Q: What does PBE0-D3(BJ) give for gaseous [Y(OSiMe3)3]2?
A: The minimum Y-O distance from the central atom to a ligand is 2.047 Å, the r_max(Y–O), central atom to ligand is 2.249 Å, the IAO atomic charge at the Y centre is 1.39 e, the net Bader charge on the Y center is 2.26 e and the internuclear distance between the central atoms is 3.477 Å.